DFT results

Formula & Space group & System & Functional & Mean screening shift of O 1s [eV] \\
\hline
O4 Sb1 Ta1 & Pna2_1 & element: O & r²SCAN & 1.29 \\
O5 S1 Zr1 & C2/c & element: O & r²SCAN & 2.54 \\
ScCO3(OH) & C2/m & element: O & r²SCAN & 2.79 \\